{"compound": "reduced-density amorphous InGaZnO4 (ρ = 5.24 g cm⁻³)", "system": "O atom (bonded to 1 Ga and 3 Zn; to 1 Ga and 2 Zn without the defect; 3.22 Å from the defect) at an O vacancy (charge 0; the missing O was bonded to 1 In, 2 Ga and 1 Zn; nearest metals Zn at 1.7 Å, Ga at 1.8 Å, Ga at 1.9 Å, In at 2.5 Å and Zn at 3.7 Å)", "method": "LAK on r²SCAN geometries", "remark": "such values missed their lab check; a learned potential made the glass; the sign means little, as η is near 1", "C_Q(¹⁷O) [MHz]": -1.42}